Computed values

a-InZnO (In:Zn = 1:2), O atom (bonded to 2 In and 2 Zn; to 1 In and 2 Zn without the defect; 2.60 Å from the defect) at an O vacancy holding two H (charge 0; as two H on metals; the missing O was bonded to 2 In and 2 Zn; nearest metals In at 2.1 Å, Zn at 2.2 Å, Zn at 2.4 Å, In at 2.8 Å and Zn at 3.0 Å) / HSE06 on r²SCAN geometries (remark: such values missed their lab check; a learned potential made the glass; includes a lasting rearrangement of the glass) / quadrupole coupling C_Q of ¹⁷O: 2.75 MHz
antipolar orthorhombic Pbca Hf0.5Zr0.5O2 with a barium cation fraction of 3.12% and a compensating oxygen-vacancy concentration of 1.56% of O sites, epitaxially strained to the (111) plane of the polar phase at +2% biaxial strain, in its own lowest-energy orientation, single Zr16Hf15BaO63 SQS / r²SCAN+rVV10 / effective coordination number of Ba: 7.5 / mean bond length of Ba: 2.640 Å / effective coordination number of Hf: 6.6 / mean bond length of Hf: 2.141 Å / effective coordination number of Zr: 6.6 / mean bond length of Zr: 2.159 Å
amorphous In-Ga-Zn oxide (In:Ga:Zn = 1:2:1), Ga atom (neighbours O at 1.91, 1.92, 1.94 and 2.02 Å; H at 1.60 Å; nearest metal Ga at 2.93 Å; 1.6 Å from the defect) at an O vacancy holding one H (charge -1; as H on metal; the missing O was bonded to 1 In and 2 Ga; nearest metals Ga at 1.7 Å, Ga at 2.1 Å, Ga at 2.5 Å, In at 3.2 Å and In at 3.4 Å) / HSE06 on r²SCAN geometries (remark: such values missed their lab check; a learned potential made the glass; metals trap two of the electrons, and in HSE06 such forms are almost never as stable as charge +1; includes a lasting rearrangement of the glass) / quadrupole coupling C_Q of ⁷¹Ga: 8.1 MHz / field-gradient asymmetry η: 0.84
H segregated to the coincidence interface between W(001) and TiN(001), Γ = 1/0.80 atoms/nm², 8:9 interface supercell, twisted by 45°, TiN lattice strained -0.2% and -0.2% / r²SCAN (remark: not checked against measurements; an idealized interface, with no sites tried inside the TiN) / free-surface segregation energy from an interstitial site in bulk W (negative if bound) (solute on the W fracture surface): -1.96 eV
GaAs (F-43m), ordered Mn-for-Ga substitution (1 per 8 Ga sites), charge-neutral Ga7MnAs8 cell with F-43m symmetry, sheared on the (111) plane in the [11-2] direction, remaining stresses relaxed to zero / r²SCAN (remark: on a coarse k-mesh that may miss the band edges) / band gap (from the highest filled to the lowest empty level, so zero if the guest adds carriers, at r2SCAN's highest stress): 0.00 eV
amorphous SiO2 of ordinary density, built by bond switching, one Cl2 molecule, at one cell's lowest site, centred 3.42 Å from the nearest atom of the undisturbed glass, closest contact Cl to O 3.04 Å / rev-vdW-DF2 on r²SCAN+rVV10 geometries (remark: not checked against measurements; the glass is a bond-switching model) / solution energy (from the free gas, negative if bound): -0.57 eV
zinc-blende SiGe (F-43m), Ta on Si's site, an ordered alloy, charge -1, spin 1, about Td symmetry, nucleus: Ge with 3 Si at 2.39 Å and 1 Ta at 2.52 Å, 2.52 Å from the atom with the most spin, mean of 4 alike / HSE06 / net spin on the atom (in its Voronoi cell): 0.045 electrons / net s spin on the atom (in its PAW sphere): -0.008 electrons / net p spin on the atom (in its PAW sphere): -0.021 electrons / net d spin on the atom (in its PAW sphere): 0.015 electrons
near-interface V_Al, Si3N4 on the polar faces of Al0.25Ga0.75N, 3.9 Å into the Al0.25Ga0.75N from interface 2 (N-face (000-1) Al0.25Ga0.75N against Si3N4), site bonded to 4 N / TASK (remark: one site in one model; the same calculation in HSE06 missed its lab check) / transition level above valence band of Al0.25Ga0.75N (+1/0): 0.53 eV / transition level above valence band of Al0.25Ga0.75N (0/-1): 1.02 eV
0.25 ML O(fcc)/Ir(111)-(2×2), surface Ir atom (bonded to 9 Ir, and to S of the adsorbate; 1.0 Å below the adsorbate-free surface's top heavy atom) beside intact adsorbed SF4, adsorbed at a surface density of 0.98 × 10¹⁴ per cm² / r²SCAN ΔSCF on r²SCAN+rVV10 geometries (remark: its lab check passed, but had no case like this; at best metastable, as a reacted form is lower) / core-level Ir 4f7/2 binding energy (from the Fermi level, calibrated to one measured line): 60.56 eV / core-level Ir 4f7/2 binding-energy shift (relative to the substrate's own line): -0.25 eV / initial-state part of the Ir 4f7/2 shift (relative to the substrate's own line): -0.42 eV / final-state (screening) part of the Ir 4f7/2 shift (relative to the substrate's own line): 0.17 eV
monoclinic HfO2 (P21/c), S_O–Sc_Hf complex, charge 0, spin 1/2, on the O site with 3 Hf at a mean 2.08 Å, about C1 symmetry, nucleus: Hf with 6 O at 2.04 to 2.21 Å and 1 S at 2.85 Å, 2.85 Å from the atom with the most spin / r²SCAN on HSE06 geometries (remark: this charge is never the stable one; the isotropic part lacks core polarization) / isotropic ¹⁷⁷Hf hyperfine coupling a: 6.71 MHz / axial ¹⁷⁷Hf hyperfine coupling b (A∥ = a + 2b): 2.79 MHz
non-crystalline Si2N2O with functional groups at areal densities of 1.7 nm⁻² (NH2), 3.4 nm⁻² (OH) and 3.4 nm⁻² (NH), etch step (*N)(*O)2Si(NH2) + HCl(g) → (*N)(*O)2SiCl + NH3(g) (HCl replacing NH2), at the silicon atom that originally has 1.63 and 1.64 Å Si-O bonds and 1.71 and 1.72 Å Si-N bonds, losing the 1.71 Å bond, 1.18 nm² per cell / transition-state theory on r²SCAN+rVV10 (remark: this method missed its lab check on barriers; a higher saddle may lie on the way; a proton is already shared or passed in the adsorbed state; its edge-sharing tetrahedra may be unusually reactive; one patch of a glass that a learned potential made; one site of one small amorphous model; the saddle covers only a later part of the step; the surface is metastable, as it has a lower form) / log10 of the rate constant of crossing the barrier in s⁻¹ (from the adsorbed state, 25 °C): 0.7 / log10 of the rate constant of crossing the barrier in s⁻¹ (from the adsorbed state, 250 °C): 6.0 / log10 of the rate constant of crossing the barrier in s⁻¹ (from the adsorbed state, 600 °C): 8.8
the gas-phase ion-pair formation e⁻ + MnCp(CO)(NH3) → Mn(CO)(NH3)⁺ + Cp⁻ + e⁻ / PBE0-D3(BJ)//ωB97X-D3(BJ) (remark: not checked against measurements; a ground state's spin is unsure) / thermochemical threshold energy at 0 K: 6.83 eV
S vacancy with 2 H atoms added near the interface between amorphous Al2O3 and monolayer MoS2, 1L-MoS2 side of interface 1, defect-interface separation 1.5 Å / HSE06+D3(BJ) (remark: one site in one model; not checked against measurements) / passivation reaction energy (negative if exothermic) exchanging atoms with H2 molecules (Fermi level at mid-gap of monolayer MoS2): -1.91 eV
diamond cubic Si (Fd-3m), Se on Si's site next to Sn on Si's site, net spin 0 μB at charge +2 and 1 μB at charge +1 / HSE06 / mass-weighted displacement ΔQ between the charge states (+2/+1): 0.73 amu^½ Å / largest displacement of an atom between the charge states (+2/+1): 0.04 Å
orthorhombic Hf0.5Zr0.5O2(100) film on an amorphous SiO2 substrate, O atom (bonded to 2 Si at 1.56 to 1.71 Å with an angle of 134°; 1.8 Å from the defect's centre; 5.9 Å into the amorphous SiO2 from the other interface) at an O vacancy (charge +2; 5.8 Å into the amorphous SiO2 from the interface) in a stack / HSE06 ΔSCF (remark: atoms' shifts narrowly missed their lab check; one small model of the interface; the alloy is an ordered stand-in) / core-level O 1s binding-energy shift (relative to the same atom without the defect): 2.91 eV
O at an interstitial site in amorphous In-Ga oxide (In:Ga = 3:1 at. ratio), at a site where it sits at charge 0 as a peroxide ion, one O bonded to In at 2.11 and 2.13 Å, the other O to In at 2.12 Å and Ga at 2.14 Å, EF at the CBM, referenced to ½O2 / r²SCAN (remark: a learned potential made the glass; not checked against measurements, and a related check on crystals missed; one site in one model; includes a lasting rearrangement of the glass) / formation energy (charge -2): -0.31 eV